{"compound": "Be₂S₅ScSm", "space_group": "P-4m2, No. 115", "method": "r2SCAN+rVV10", "remark": "4f moments left out", "net moment [μB/atom]": 0.0}
{"compound": "SrSc2IrO6", "space_group": "P-3m1", "method": "r2SCAN", "net moment [μB/atom]": 0.0}
{"compound": "InThMo2N5", "space_group": "P3", "method": "r2SCAN", "net moment [μB/atom]": 0.0}
{"compound": "Cl₃CrH₄N", "space_group": "Pnma, No. 62", "method": "r2SCAN+rVV10", "net moment [μB/atom]": 0.4}
{"compound": "Nb5Se8", "space_group": "C2/m", "method": "r2SCAN+rVV10", "net moment [μB/atom]": 0.0}
{"compound": "Pd13S2", "space_group": "P-1", "method": "r2SCAN", "net moment [μB/atom]": 0.0}
{"compound": "Sb₂Si₂Te", "space_group": "P3m1, No. 156", "method": "r2SCAN+rVV10", "net moment [μB/atom]": 0.0}
{"compound": "Al₄Co₃Fe", "space_group": "P4/mmm, No. 123", "method": "r2SCAN", "net moment [μB/atom]": 0.1}